{"compound": "AlMe2(OiPr) adsorbed on Mo(110), with half a layer of O in threefold hollows (2×1)", "system": "coverage 0.89 per nm², intact", "method": "r2SCAN+rVV10", "remark": "not checked against measurements; counts from the monomer, though the vapour can be largely dimers; at best metastable, as a reacted form is lower in r2SCAN+rVV10", "adsorption energy, defined as E(adsorbate/surface) − E(surface) − E(free adsorbate) [eV]": -2.54}
{"compound": "Ir(111), with a quarter layer of O in fcc hollows (2×2)", "system": "surface O atom (bonded to H, and to Si of the adsorbate; 1.8 Å above the adsorbate-free surface's top heavy atom) beside reacted SiH3Cl (split into ClSi (on Ir and O), 2 × H (on Ir) and OH (with O from the slab, with no bond to the surface)), coverage 0.98 per nm²", "method": "r2SCAN ΔSCF on r2SCAN+rVV10 geometries", "remark": "its lab check passed, but had no case like this; other products may be lower", "O 1s core-level binding energy (CLBE, Fermi-level reference, aligned to one measured peak) [eV]": 531.33}